hexagonal Co (space group P6₃/mmc, #194), [12̄10]-oriented step edge, as found on vicinal surfaces inclined toward (101̄0), on the (101̄1) face, one-layer step derived from non-reconstructed vicinal (404̄3), 17.0 Å terraces capped by a narrowly spaced plane pair, energetically preferred edge termination at the PBEsol level, its lowest-coordination site being Co with 8 nearest neighbors by DFT-PBEsol -> lowering of the step energy by relaxation (per period) 28 meV, number of missing neighbours per period (within 2.92 Å, beyond the terraces') 0.56, step period 2.45 Å, step height 1.87 Å